Simulation summary

reaction Ru(chd)(CO)3* → Ru(cyclo[CH2CHCHCHCHCH])(CO)3* + H* on Ru(0001), chd: 1,3-cyclohexadiene | optB88-vdW//rev-vdW-DF2 (remark: this method puts whole depositions too far uphill) | reaction energy (each species adsorbed separately) -0.27 eV